DFT results

According to GGA-PBEsol, tetragonal Ag₂AlBSe₄ (I-4, tetragonal) has a single-crystal elastic constant C33 of 85.00 GPa, a single-crystal elastic constant C44 of 14.91 GPa, a Poisson's ratio (Voigt–Reuss–Hill average) of 0.386, a polycrystalline longitudinal sound velocity of 4.149 km s⁻¹, an isotropic aggregate V_S of 1.785 km s⁻¹ and a Θ_D (elastic) of 216.7 K. According to mTASK, a (001)-oriented surface of monoclinic Na₃HoCl₆ (P2₁/c, monoclinic) (5.0 Å film) has a largest local magnetic moment (spin contribution) of 3.916 μB. At the PET-OMat-S (machine-learned potential) level, hexagonal Ta₂NiAl₃ (P6₃/mmc, hexagonal) shows a single-crystal elastic constant C44 of 115.9 GPa, a Poisson's ratio (Voigt–Reuss–Hill average) of 0.217, a polycrystalline longitudinal sound velocity of 5.879 km s⁻¹, an isotropic aggregate V_S of 3.533 km s⁻¹ and a Θ_D (elastic) of 474.1 K. At the HSE06 hybrid DFT level, a neutral aluminum-on-scandium antisite (site 1 of 2) in trigonal Sc₃In₂AlN₆ (P-3m1, trigonal) (36-atom cell, from the pure elements) (remark: doubtful: it includes the strain energy of another functional's geometry) shows a formation energy of 2.23 eV. According to SOGGA11, iron on the aluminum site (next to 8 Al, 1 Cu, 2 Ti and 1 W) in orthorhombic Ti₂WCuAl₈ (Amm2, orthorhombic) (1 in 24) (remark: doubtful: it includes the strain energy of another functional's geometry) has a substitution energy E_sub of -0.17 eV. At the HSE06 hybrid DFT level, a (100)-oriented surface of orthorhombic CaMgSb₂ (Pmmn, orthorhombic) (4.4 Å film) shows a calculated minimum direct energy gap of 0.951 eV. At the r2SCAN meta-GGA level, calcium on the sodium site (site 2 of 2) in rhombohedral Na₃Sn₂F₆Cl (R-3c, rhombohedral) (1 in 6) (remark: doubtful: the cells may be in different spin or electronic states, so their differences needn't come from the stated change) shows a total magnetic moment per cell of 0.500 μB and a largest local magnetic moment (spin contribution) of 0.060 μB. At the MACE-MPA-0 (machine-learned potential) level, a neutral selenium vacancy in a sheet of In₂S₂Se (35-atom cell, from the pure elements) shows a formation energy of 0.80 eV. At the PET-OMat-S (machine-learned potential) level, orthorhombic Ca₂Ni₂Zn (Immm, orthorhombic) shows an average volume per atom of 19.2 Å³/atom. At the r2SCAN+rVV10 level, a (101)-oriented surface of tetragonal Mg₂PdSn₂ (I4₁/amd, tetragonal) (9.1 Å film) shows a near-Fermi-level density of states (DOS, window half-width ≈ 0.2 eV) of 0.196 states/eV per atom. At the HSE06 hybrid DFT level, a (100)-oriented surface of monoclinic Rh₃NiB₂ (C2/m, monoclinic) (10.9 Å film) shows an electron work function of 4.93 eV. At the r2SCAN meta-GGA level, a (001)-oriented surface of delta-Cr (6.2 Å film) shows an electron work function of 4.85 eV. Measurements on Cr (Im-3m) find a work function of 4.37 eV (300 K, photoelectric threshold).